The band of the symmetric N-H stretch of hydrogen-bonded NH2 bonded to Si (one mode per cell) at the reacting site after the step N-H* + HfCl4 → N-HfCl3* + HCl on β-phase Si₃N₄ (10-10) surface with areal densities of 4.5 NH₂/nm² and 4.5 NH/nm² (cell covering 1.3 square nanometres) was studied in DFT-PBEsol (remark: not checked against measurements; the product may have lower forms), where its infrared intensity (per cell, field normal to the surface) equals 1.4 km/mol.
Within r2SCAN+rVV10, a 6-atom Sb cluster on the bare ZrN(100) surface (energetically best arrangement flat on the substrate) (remark: the flat form isn't level) is found to have a shortest Sb-Sb distance within the cluster of 2.83 Å, a shortest distance to a surface N atom of 2.18 Å, a net Bader charge on the cluster of -2.25 e, a net Hirshfeld spin moment on the cluster of 0.0 μB and an adhesion energy against the free cluster frozen in this shape (positive if bound) of 12.41 eV.
Hf on Y's site next to N on O's site in cubic Y2O3 in Ia-3 (charge -1, spin 1/2, on the Y site with 6 O at a mean 2.28 Å, about C1 symmetry, nucleus: Hf with 1 N at 2.03 Å and 5 O at 2.09 to 2.35 Å, part of the defect, 3.58 Å from the atom with the most spin) was studied in DFT-HSE06, where its net spin on the atom (in its Voronoi cell) equals 0.004 electrons and its net d spin on the atom (in its PAW sphere) equals 0.004 electrons.
Within LAK on r2SCAN geometries, an In atom (bonded to 5 O; 3.68 Å from the defect) at interstitial H (charge +1; as a hydroxyl; nearest metals In at 2.6 Å, Zn at 2.6 Å, In at 2.6 Å, In at 2.7 Å and In at 3.2 Å) in non-crystalline In-Zn oxide of metal composition In:Zn = 1:1 (remark: such values missed their lab check, which had only other elements; a learned potential made the glass) is found to have a quadrupole coupling C_Q of ¹¹⁵In of 281 MHz.
Within DFT-PBEsol, the band of the wag of PH2 bonded to Si (one mode per cell) at the reacting site after the step PH3(g) → PH2* + H* (at the two atoms of one dimer (bare Si and bare Si)) on clean Si₀.₂₅Ge₀.₇₅(001) (2 × 1) (cell covering 2.5 square nanometres) (remark: the product may have lower forms) is found to have a harmonic wavenumber of 604 cm-1.
Ge on Al's site next to N on O's site in alpha-Al2O3 in R-3c (charge -1, spin 1/2, about C1 symmetry, nucleus: N with 1 Ge at 1.79 Å and 3 Al at 1.84 to 1.93 Å, part of the defect, 1.79 Å from the atom with the most spin) was studied in DD-PBE0 on HSE06 geometries (remark: this charge is never the stable one), where its isotropic ¹⁴N hyperfine coupling a equals 27.4 MHz, its axial ¹⁴N hyperfine coupling b (A∥ = a + 2b) equals 5.61 MHz, its quadrupole coupling eQVzz/h of ¹⁴N equals 1.95 MHz and its net spin on the atom (in its Voronoi cell) equals 0.097 electrons.
Within DFT-r2SCAN, an extra Rh atom in amorphous MgAl2O4 (charge +1, mean over cells) (remark: a learned potential made the glass) is found to have a Bader charge of Rh (at the start of migration) of 0.53 e, a net spin moment (at the start of migration) of 2 μB, a distance from Rh to its nearest atom (at the start of migration) of 2.23 Å and a strain energy of the glass (at the start of migration) of 0.58 eV.
Within r2SCAN with a full core hole, an O atom (neighbours Zn at 1.97 Å (which has 4 O), In at 2.14 Å (5 O), Zn at 2.20 Å (4 O), In at 2.29 Å (6 O)) in amorphous oxide with a metal composition of In:Ga:Zn = 2:1:3 (quenched structure 4, no defects, broadening of 1 eV, energy axis shifted so the ZnO peak matches experiment) (remark: such values missed their lab check; a learned potential made the glass) is found to have an onset of the O K-edge absorption (where the cross-section reaches 0.25 Mb) of 531.17 eV, a centroid of the O K-edge absorption (over 528 to 548 eV) of 538.01 eV, a peak energy of the O K-edge absorption (1st of 3 peaks) of 533.1 eV, a peak energy of the O K-edge absorption (2nd of 3 peaks) of 534.7 eV and a peak energy of the O K-edge absorption (3rd of 3 peaks) of 536.8 eV.
Within DFT-HSE06, As on Si's site next to C on O's site in alpha-quartz SiO2 in P3221 (net spin 0 μB at charge +1 and 1 μB at charge 0) (remark: it has rearranged away from the named sites; the same atoms are lower as another defect) is found to have a transition level above valence band (+1/0) of 3.00 eV and a transition level below conduction band (+1/0) of 4.82 eV.
Within DFT-PBEsol, Zr in P6₃/mmc (under (0001)[1-100] shear, all other stress components relaxed) (remark: not checked against measurements) is found to have an engineering shear strain at the peak stress of 16.1 %.
An In–Cr defect pair (In_{Si}–Crᵢ) in Si (charge +1, spin 2, about Cs symmetry, nucleus: Si with 4 Si at 2.33 to 2.36 Å, 4.89 Å from the atom with the most spin) was studied in DD-PBE0 on HSE06 geometries (remark: the isotropic part lacks core polarization), where its isotropic ²⁹Si hyperfine coupling a equals -7.69 MHz and its axial ²⁹Si hyperfine coupling b (A∥ = a + 2b) equals -0.83 MHz.
halite-structure MgO with 1 Al on the Mg sublattice and 1 N on the O sublattice, 16 formula units per cell (minimum-energy configuration among those sampled, fully optimized, I4mm symmetry, a ≤ b ≤ c in pseudocubic notation) was studied in PBEsol on r2SCAN+rVV10 geometries (remark: this method missed its lab check), where its optical permittivity along a equals 3.30, its optical permittivity along b equals 3.28 and its optical permittivity along c equals 3.28.